DFT results

According to transition-state theory on rev-vdW-DF2//r2SCAN+rVV10 (no better than guessing on published processes), the initial uptake of (1-ethyl-1,4-cyclohexadiene)(ethylbenzene)ruthenium with no inhibitor on Si(100)-(2×1), with one H on each dimer atom versus amorphous SiO2 with 4.1 OH per nm² (precursor at 10 Pa) (remark: this method missed its lab check on sticking probabilities; first steps on ideal surfaces, not a film's selectivity; one patch of a glass that a learned potential made; the limits are for a further step that takes 1 s or no time; the reference surface relaxed to a lower form; the slab has a lower form; this approach missed its lab check on selectivity; uptake on H-terminated Si is rough; uptake on SiO2 is rough) has a log10(uptake rate on H-terminated Si / uptake rate on SiO$_{2}$) at 150 °C (lower bound) of -6.7, a log10(uptake rate on H-terminated Si / uptake rate on SiO$_{2}$) at 250 °C (lower bound) of -5.9, a log10(uptake rate on H-terminated Si / uptake rate on SiO$_{2}$) at 350 °C (lower bound) of -5.3, an upper bound on log₁₀[r$_{uptake}$(H-terminated Si)/r$_{uptake}$(SiO$_{2}$)] at T = 150 °C of -0.6, an upper bound on log₁₀[r$_{uptake}$(H-terminated Si)/r$_{uptake}$(SiO$_{2}$)] at T = 250 °C of 1.9 and an upper bound on log₁₀[r$_{uptake}$(H-terminated Si)/r$_{uptake}$(SiO$_{2}$)] at T = 350 °C of 1.9.